DFT (PBEsol) run on Al2CS [P-4m2] finished: formation energy = -0.53 eV per atom
DFT (PBEsol) run on CoB [Pnma], +1.5% shear strain between [001] and [010] (remark: without LO-TO splitting) finished: highest zone-center phonon = 723 cm⁻¹